First-principles data

## gaseous HfCp2⁺, doublet, cation of: bis(cyclopentadienyl)hafnium
ωB97X-D3(BJ) results
shortest center-to-ligand Hf-C distance: 2.387 Å
max. central atom-ligand distance d(Hf-C): 2.469 Å
∠(Cp_cent–Hf–Cp_cent): 142 degrees

## gaseous HfCpBr⁺, doublet, cation of: bromo(cyclopentadienyl)hafnium
ωB97X-D3(BJ) results
shortest center-to-ligand Hf-C distance: 2.361 Å
max. central atom-ligand distance d(Hf-C): 2.469 Å
hafnium–bromine distance: 2.429 Å
Br–Hf–Cp bond angle: 127 degrees